Simulation summary

Within r2SCAN, B<sub>4</sub>PAsSb<sub>2</sub> (R3m) is found to have a lattice parameter a of 3.512 Å and a cell parameter along the c axis of 34.50 Å.